rev-vdW-DF2 gives orthorhombic Mo3SnS8 in Pmm2, no. 25 an E_f of -0.69 eV atom⁻¹.

DFT-r2SCAN gives AuIn4 in Ccce an E_f of -0.16 eV atom⁻¹.

PW91 gives MgZnIn4O8 in F-43m an E_f of -1.82 eV atom⁻¹.

PBE+D3(BJ) predicts that Cs2AuBiBr6 in P4/mmm (remark: doubtful: it includes the strain energy of another functional's geometry) has an E_f of -1.19 eV atom⁻¹.